| Formula | Case | Method | Remark | Result |
|---|---|---|---|---|
| bare cubic TaN(100), distorted | reaction Hf(NMe2)4 → C8H23HfN4* + H* (by C-H scission, on the surface's metal atoms; Hf(NMe2)4 = tetrakis(dimethylamido)hafnium), 1.54 nm² cell | r2SCAN+rVV10 | this method missed its lab check on barriers; a structure isn't fully relaxed; the ideal slab's distortion is peculiar to this cell | transition-state energy referenced to the reactants at infinite separation -3.43 eV |
| bare Ru(0001) | reaction HfCl4 → HfCl3* + Cl* at a full inhibitor layer of acetone (bound by acetone → C3H5O* + ½ H2; 4.4 per nm²), less one molecule per cell,, 1.57 nm² cell | optB88-vdW//r2SCAN+rVV10 | not checked against measurements; from a constrained structure, not a true saddle; the inhibitors move aside, over an unknown barrier | transition-state energy referenced to the reactants at infinite separation -1.25 eV; transition-state energy difference between the inhibited and uninhibited surfaces (inhibited − uninhibited, each at its best site) 1.00 eV |
| a-SiO2 (4.1 OH/nm²) | reaction [C4H12NSi]* + Mo(MeCp)(CO)2(NO) → [C4H12NSi]Mo(MeCp)(CO)(NO)* + CO (Mo(MeCp)(CO)2(NO) = dicarbonyl(methylcyclopentadienyl)(nitrosyl)molybdenum) at a full inhibitor layer of bis(dimethylamino)dimethylsilane (bound by SiMe2(NMe2)2 + H* → SiC4H12N* + C2H7N; 2.1 per nm²), 1.45 nm² cell | optB88-vdW//r2SCAN+rVV10 | not checked against measurements; an unconfirmed saddle; one patch of a glass that a learned potential made; the slab has a lower form | transition-state energy referenced to the reactants at infinite separation 0.95 eV; transition-state energy relative to the adsorbed state 1.96 eV |
| hydroxylated monoclinic HfO2(-111), with 2.3 terminal OH and 2.3 bridging OH per nm² | reaction O-H* + Ru(EtCp)2 → O-Ru(EtCp)* + EtCpH (Ru(EtCp)2 = bis(ethylcyclopentadienyl)ruthenium) at a full inhibitor layer of (dimethylamino)trimethylsilane (bound by SiMe3(NMe2) + H* → SiC3H9* + C2H7N; 3.1 per nm²), 1.31 nm² cell | r2SCAN+rVV10 | not checked against measurements; from a constrained structure, not a true saddle | transition-state energy referenced to the reactants at infinite separation 5.57 eV; transition-state energy difference between the inhibited and uninhibited surfaces (inhibited − uninhibited, each at its best site) 4.65 eV |
| clean C54-TiSi2(001) | reaction Ru(PhEt)(Et-chd) → Ru(PhEt)* + Et-chd* (with further changes of bonds; Ru(PhEt)(Et-chd) = (1-ethyl-1,4-cyclohexadiene)(ethylbenzene)ruthenium), 1.57 nm² cell | r2SCAN+rVV10 | this method missed its lab check on barriers; a higher saddle may lie on the way; crowded by its periodic images; other bonds change too; the saddle may be that of another motion; the slab has a lower form | transition-state energy referenced to the reactants at infinite separation -3.09 eV |
| bare W(110) | reaction MoO2(acac)2 → C10H13MoO6* + H* (by C-H scission; MoO2(acac)2 = bis(acetylacetonato)dioxomolybdenum) at a full inhibitor layer of acetylacetone (enol) (bound by Hacac → C5H7O2* + ½ H2; 2.7 per nm²), less one molecule per cell,, 1.48 nm² cell | optB88-vdW//r2SCAN+rVV10 | not checked against measurements | transition-state energy referenced to the reactants at infinite separation -3.77 eV; transition-state energy relative to the adsorbed state 0.49 eV; transition-state energy difference between the inhibited and uninhibited surfaces (inhibited − uninhibited, each at its best site) 1.41 eV; final-state energy with products adsorbed, relative to reactants at infinite separation -4.32 eV |
| wurtzite CoO(0001) with 5.7 bridging OH per nm² (a model of cobalt's native oxide) | reaction O-H* + Hf(NMe2)4 → O-Hf(NMe2)3* + HNMe2 (Hf(NMe2)4 = tetrakis(dimethylamido)hafnium) at a full inhibitor layer of bis(dimethylamino)dimethylsilane (bound by SiMe2(NMe2)2 + H* → SiC4H12N* + C2H7N; 2.8 per nm²), 1.40 nm² cell | r2SCAN+rVV10 | not checked against measurements; from a constrained structure, not a true saddle | transition-state energy referenced to the reactants at infinite separation 4.83 eV; transition-state energy relative to the adsorbed state 5.49 eV |
| bare TiN(100) | reaction RuCpEt(CO)2 → Ru(C5H5)(CO)2* + Et* (RuCpEt(CO)2 = dicarbonyl(cyclopentadienyl)(ethyl)ruthenium) at a full inhibitor layer of acetic acid (bound by AcOH → C2H3O2* + ½ H2; 5.6 per nm²), 1.78 nm² cell | r2SCAN+rVV10 | not checked against measurements; an unconfirmed saddle | transition-state energy referenced to the reactants at infinite separation 2.07 eV; transition-state energy relative to the adsorbed state 2.55 eV; transition-state energy difference between the inhibited and uninhibited surfaces (inhibited − uninhibited, each at its best site) 2.40 eV |